DFT results

Compound; Symmetry; System; Theory; Result
Sc3FeIn; Pm-3m; on the lattice of La3FeIn; r2SCAN; magnetic moment per atom 0.01 μ_B/atom
AgAuZnSiS4; I-4, #82; +1% biaxial strain parallel to (001); HSE06; electron band mass 0.21 mₑ
PbZrN2; R-3m, #166; with the lattice vectors of CaZrN2; r2SCAN; incompressibility 254 GPa
Ba6NiAu; P-31c, #163; -; HSE06; frequency of the lowest Γ-point optical mode (negative values denote imaginary frequencies) 25.86 1/cm
TiMnTe4; C2/m, #12; at p = 6 GPa; rev-vdW-DF2; mean atomic volume 22.9 A^3/atom
C6Cl2N2S4; P21/c, #14; at p = 8 GPa; HISS; calculated smallest valence-to-conduction band gap at the same k-point 1.277 eV
MgPb3S2Se2; R-3m; -; HSE06; "calculated smallest valence-to-conduction band gap at the same k-point 1.096 eV; reciprocal of the direction-averaged inverse hole effective mass 0.205 mₑ"
WRhNi2; I4/mmm, #139; -0.5% biaxial strain parallel to (100); MACE-MPA-0 (machine-learned potential); mean atomic volume 12.9 A^3/atom
Sr3Hg2Sn2; Immm, #71; -; PBEsol; electronic DOS in a window of about ±0.2 eV centered on the Fermi energy 0.471 states/eV per atom
karrooite (MgTi2O5); -; -1.6% biaxial strain parallel to (010); GFN1-xTB (tight binding); "reciprocal of the direction-averaged inverse hole effective mass 0.758 mₑ; E_strain 3.733 meV atom⁻¹; average in-plane normal stress (+ tensile, − compressive) -3.816 GPa"
CoCr2Se4; C2/m, #12; -; PBEsol; "minimum first-shell distance around Se 2.416 Å; longest Se–neighbour distance in the first coordination sphere 2.561 Å"
Pt3S4; C2/m, #12; -; r²SCAN+rVV10; Pt-site bond length averaged over the 6 nearest neighbours 2.524 Å